We ran r2SCAN+rVV10//rev-vdW-DF2 on the reaction CH3OH* → CH3* + OH* on Rh(211) precovered with 1.7 (EtCp) per nm² (1.78 nm² cell) (remark: not checked against measurements; the slab's lower magnetic state isn't used) and found that its energy of reaction with all species adsorbed separately is -1.09 eV.